monoclinic HfO2 (P21/c), Re on Hf's site, net spin 1 μB at charge -4 and 0 μB at charge -5
functional: HISS
remark: an unsure charge correction; such values missed their lab check
vertical photoionization energy for electron emission from charge state -5: 1.52 eV